First-principles data

- hydroxylated α-Al2O3(0001), with 15.3 bridging OH per nm², C atom (bonded to 3 H and Al) of intact adsorbed AlMe, coverage 0.73 per nm²: HSE06 ΔSCF on r2SCAN+rVV10 geometries (remark: not checked against measurements; at best metastable, as a reacted form is lower; a bond of the surface opens) core-level C 1s binding-energy shift (relative to C bonded to 3 H and Al in gaseous AlMe) -2.69 eV
- dehydrated amorphous SiO2 surface exposing strained silicon atoms and bearing 1.4 free OH groups per square nanometer, C atom (in C2F3O2; bonded to 2 O and C) of reacted CF3COOH (split into C2F3O2 (on Si) and H (on O)), coverage 0.69 × 10¹⁴ cm⁻²: r2SCAN ΔSCF on r2SCAN+rVV10 geometries (remark: not checked against measurements; one small patch, and a learned potential made the glass; the surface is metastable, as it has a lower form; other products may be lower; less sure, as electrons probably drifted into a level that the hole pulls down) C 1s binding energy shift relative to C bonded to 2 O and C in gas-phase CF3COOH -0.67 eV, C 1s BE shift due to final-state effects (ref. C bound to 2 O and C in CF3COOH vapour) -1.06 eV
- hydroxylated monoclinic HfO2(-111), with 2.3 terminal OH and 2.3 bridging OH per nm², C atom (in C8H13HfO; bonded to 3 C and Hf) of the adsorbed product of the step O-H* + Hf(MeCp)2Me(OMe) → O-Hf(MeCp)Me(OMe)* + MeCpH, coverage 0.76 per nm²: r2SCAN ΔSCF on r2SCAN+rVV10 geometries (remark: not checked against measurements; the product may have lower forms) core-level C 1s binding-energy shift (relative to C bonded to 3 C and Hf in gaseous Hf(MeCp)2Me(OMe)) -0.18 eV, initial-state part of the C 1s shift (relative to C bonded to 3 C and Hf in gaseous Hf(MeCp)2Me(OMe)) 0.59 eV, final-state (screening) part of the C 1s shift (relative to C bonded to 3 C and Hf in gaseous Hf(MeCp)2Me(OMe)) -0.77 eV
- clean Ru(0001), C atom (in C2H6FSi; bonded to 3 H and Si; one of 2 alike) of reacted SiMe3F (split into C2H6FSi (on Ru) and CH3 (on Ru)), coverage 0.99 × 10¹⁴ cm⁻²: r2SCAN ΔSCF on r2SCAN+rVV10 geometries (remark: not checked against measurements; other products may be lower) core-level C 1s binding-energy shift (relative to C bonded to 3 H and Si in gaseous SiMe3F, after adding the adsorbate-free surface's work function) -1.35 eV, initial-state part of the C 1s shift (relative to C bonded to 3 H and Si in gaseous SiMe3F, after adding the adsorbate-free surface's work function) 0.85 eV, final-state (screening) part of the C 1s shift (relative to C bonded to 3 H and Si in gaseous SiMe3F, after adding the adsorbate-free surface's work function) -2.20 eV
- adsorbate-free β-Si3N4(0001), C atom (in C3H9Si; bonded to 3 H and Si; C-Si 1.86 Å) of the adsorbed product of the step SiMe3(NMe2) → SiMe3* + NMe2*, coverage 0.67 × 10¹⁴ cm⁻²: PBEsol ΔSCF on r2SCAN+rVV10 geometries (remark: not checked against measurements; the surface is metastable, as it has a lower form; the product may have lower forms) C 1s core-level shift (CLS) from the C site with 3 H and one Si as nearest neighbors in an isolated DMATMS molecule -0.52 eV